First-principles data

Zn3CdSSe2Te in Pm; PBEsol+D3(BJ) (remark: doubtful: it includes the strain energy of another functional's geometry); E_mix (ref. Cd4SSe2Te and Zn4SSe2Te, both Amm2): 17.24 meV atom⁻¹